Interstitial H next to interstitial H in monoclinic HfO2 [P21/c] (net spin 0 μB at charge 0 and 1 μB at charge -1) was studied in DD-r2SCAN (remark: one charge is never the lowest (negative U)), where its mass-weighted displacement ΔQ between the charge states (0/-1) equals 2.31 amu^½ Å and its largest displacement of an atom between the charge states (0/-1) equals 0.91 Å.